## Nb2Ru, (001) surface slab, ~10 Å thick
PBEsol results
a: 3.186 angstrom
average nearest-neighbour interatomic distance: 2.680 angstrom
z_max − z_min of the atomic positions: 7.679 angstrom